## TaRu₃Ge₂ [P4/mmm], (101) surface plane, 11.4 Å slab
HSE12 results
remark: doubtful: it includes the strain energy of another functional's geometry
surface formation energy: 2.0 J m⁻²

## CdInAsS [R3m], (11-20) surface plane, 8.5 Å slab
r2SCAN results
surface formation energy: 0.5 J m⁻²

## Zr₆N₂O [Pnnm], (001) surface plane, 19.5 Å slab
MACE-MPA-0 (machine-learned potential) results
surface formation energy: 2.0 J m⁻²

## Ta₉Nb₂ [C2/m], (110) surface plane, 8.9 Å slab
r2SCAN+SOC results
surface formation energy: 2.7 J m⁻²

## Sc₅PtAu₄ [P4/mmm], (101) surface plane, 6.6 Å slab
MACE-MPA-0 (machine-learned potential) results
surface formation energy: 1.2 J m⁻²

## copper indium sulfide [Pnma], (100) surface plane, 6.4 Å slab
PBEsol+D3 results
remark: doubtful: it includes the strain energy of another functional's geometry
surface formation energy: 0.7 J m⁻²

## Nb₈Au [I4/mmm], (101) surface plane, 6.4 Å slab
r2SCAN results
surface formation energy: 2.5 J m⁻²

## Ti₆CSb₂ [Fm-3m], (101) surface plane, 19.1 Å slab
BEEF-vdW results
remark: doubtful: it includes the strain energy of another functional's geometry
surface formation energy: 1.4 J m⁻²

## MnRh₂Al [Fm-3m], (110) surface plane, 6.3 Å slab
HISS results
remark: doubtful: it includes the strain energy of another functional's geometry
surface formation energy: 2.1 J m⁻²

## Sc₂GeSe [R-3m], (10-10) surface plane, 6.6 Å slab
BEEF-vdW results
remark: doubtful: it includes the strain energy of another functional's geometry
surface formation energy: 1.4 J m⁻²

## Pd₈Au [I4/mmm], (100) surface plane, 12.4 Å slab
r2SCAN results
surface formation energy: 1.8 J m⁻²

## CePdAl₃ [I4mm], (100) surface plane, 4.3 Å slab
PBEsol results
surface formation energy: 1.5 J m⁻²

## gallium arsenide [P4₂/mnm], (100) surface plane, 10.4 Å slab
PBEsol+D3(BJ) results
remark: doubtful: it includes the strain energy of another functional's geometry
surface formation energy: 0.7 J m⁻²
lab value: GaAs (zinc-blende, F-43m): surface energy 0.86 J/m² ((110) face)

## MgIrGe [P4/nmm], (100) surface plane, 8.2 Å slab
PET-OMat-S (machine-learned potential) results
surface formation energy: 1.2 J m⁻²

## rock salt lead telluride [Fm-3m], (110) surface plane, 6.8 Å slab
r2SCAN+rVV10 results
remark: doubtful: it includes the strain energy of another functional's geometry
surface formation energy: 0.6 J m⁻²

## Sc4Pt2AuAg [R-3m], (11-20) surface, 4.7 Å film
r2SCAN+SOC results
remark: doubtful: it includes the strain energy of another functional's geometry
surface formation energy: 1.2 J m⁻²

## Zr₅MnSb₂ [I4/mcm], (100) surface plane, 11.0 Å slab
r2SCAN results
remark: doubtful: it includes the strain energy of another functional's geometry
surface formation energy: 1.3 J m⁻²

## YRhBi₂ [P4/nmm], (100) surface plane, 11.3 Å slab
PBEsol results
surface formation energy: 0.8 J m⁻²

## V₅Sb₄ [I4/m], (110) surface plane, 20.7 Å slab
HSE06 results
remark: doubtful: it includes the strain energy of another functional's geometry
surface formation energy: 0.6 J m⁻²

## GaAl₅ [P-6m2], (11-20) surface plane, 7.1 Å slab
HISS+SOC results
remark: doubtful: it includes the strain energy of another functional's geometry
surface formation energy: 1.0 J m⁻²

## HfRhSi [Pnma], (010) surface plane, 7.8 Å slab
r2SCAN+SOC results
surface formation energy: 2.6 J m⁻²

## Ti₂Ge [P4/nmm], (101) surface plane, 9.7 Å slab
r2SCAN+SOC results
remark: doubtful: it includes the strain energy of another functional's geometry
surface formation energy: 2.4 J m⁻²

## PtPd₂Cu [Cmcm], (001) surface plane, 7.6 Å slab
EAM (force field) results
surface formation energy: 1.9 J m⁻²

## Zr₂NiS₄ [Cm], (010) surface plane, 5.5 Å slab
HSE06 results
surface formation energy: 1.0 J m⁻²